BaMgPF (P4/nmm), neutral Mg vacancy, 64-atom cell; PBEsol; net spin magnetisation per cell: 1.941 μ_B; largest local spin magnetic moment μ_spin: 0.217 μ_B
La4Lu2IrTe2 (Amm2); r2SCAN; enthalpy of formation: -0.84 eV per atom
SrAg4 (No. 139); optB86b-vdW; N(E) within ~0.4 eV of EF: 0.354 states/eV per atom
(101)-oriented Ti4Fe5Ga surface (No. 123), slab thickness = 5.7 Å; r2SCAN (remark: doubtful); specific surface energy: 2.32 J/m2
Cd2Zn3S2Se3 (R3m), (11-20) surface, 6.0 Å film; PBEsol; ionization potential (IP): 5.75 eV
anatase TiO2 (I41/amd), neutral O vacancy, 30-atom cell, O-rich; WC (remark: doubtful: it includes the strain energy of another functional's geometry); energy of formation: 5.40 eV
Pd2Ni2Zn3 (No. 166); MACE-MPA-0 (machine-learned potential); lowest Γ-point phonon frequency excluding acoustic modes (imaginary reported as negative): 77.17 cm⁻¹
Ir8Cu2Al5Ga (No. 38); HSE06; N(E) within ~0.4 eV of EF: 0.225 states/eV per atom; excess enthalpy over a mechanical mixture of I4/mmm Ir4CuGa3 and I4/mmm Ir4CuAl3: 3.059 meV/atom
ZrTiZn4 (No. 216), lithium substitutional on zinc (LiZn), substitution level 1/16; SOGGA11; N(E) within ~0.4 eV of EF: 0.763 states/eV per atom; electron spin polarization in an energy window around EF: -7.35 %; largest local spin magnetic moment μ_spin: 1.010 μ_B
Sr2CaPd4In3 (No. 115), neutral indium vacancy defect (VIn) (5-fold site), 30 atoms/cell; PBEsol (remark: doubtful: it relaxed to a cell whose proportions differ from the given one's by over 8%); N(E) within ~0.4 eV of EF: 0.521 states/eV per atom
Mg2Cd4S2Te3Se (No. 5); LDA (remark: doubtful: the cell and its end members may not have kept one structure); excess enthalpy over a mechanical mixture of Immm MgCd2SSe2 and Immm MgCd2STe2: 7.170 meV/atom
V5Se4 (I4/m), (101) surface, 12.3 Å film; r2SCAN+SOC (remark: doubtful: the cells may differ in a second way, such as a distortion that only some of them made, so their differences needn't come from the stated change); work function φ: 3.98 eV
Sr2CaBN3 (No. 123); LDA (remark: doubtful: it includes the strain energy of another functional's geometry); enthalpy of formation: -1.24 eV per atom
PtNi3GeSi3 (R3), Sb substituting for Ge, 1 in 4; HSEsol (remark: doubtful: the average over energy may be far from the value at the Fermi level itself, and can even change the other way); N(E) within ~0.4 eV of EF: 0.208 states/eV per atom
Li2CuRhO4 (P2/m), neutral Rh vacancy, 32-atom cell; r2SCAN; net spin magnetisation per cell: 5 μ_B; largest local spin magnetic moment μ_spin: 0.814 μ_B
MgSc3N (No. 1), neutral scandium vacancy defect (VSc) (site 1 of 6), 30 atoms/cell; r2SCAN; avg. 1NN radial relaxation around the defect (+ outward, − inward): 0.146 Å; maximum host-atom displacement: 0.170 Å
K2Rb3AuO2Te (No. 25); r2SCAN; isotropic shear modulus μ (Hill approximation): 10.72 GPa; VRH Young's modulus: 27.86 GPa; excess enthalpy over a mechanical mixture of P4/mmm K5AuO2Te and P4/mmm Rb5AuO2Te: 8.680 meV/atom; isotropic Poisson ratio (VRH): 0.299; speed of sound (longitudinal, polycrystalline): 3.079 km s⁻¹; polycrystalline transverse sound velocity: 1.649 km s⁻¹
Sr2SnSb2 (P4/mbm), (100) surface, 4.1 Å film; r2SCAN; N(E) within ~0.2 eV of EF: 1.262 states/eV per atom
Cd4ZnTe5 (Cm); r2SCAN; electron effective mass: 0.09 m_e
Cs5CuSb2 (R-3m), (11-20) surface, 9.5 Å film; PBEsol; electron affinity: 1.99 eV
(11-20)-oriented InAl3Sb4 surface (No. 160), slab thickness = 11.1 Å; r2SCAN; ionization potential (IP): 5.00 eV
Ni6InSb (No. 187), neutral indium-on-nickel antisite (InNi) (site 1 of 2), 24-site supercell, all Δμ = 0 relative to the elemental phases; rMS-RPBEl (remark: doubtful: it includes the strain energy of another functional's geometry); energy of formation: 1.25 eV
Pu2TaRh9 (P-3m1); r2SCAN+D3(BJ)-ATM; enthalpy of formation: -0.20 eV per atom
Cu2GeSSe2 (Imm2); PBEsol; θD from elastic constants: 284.5 K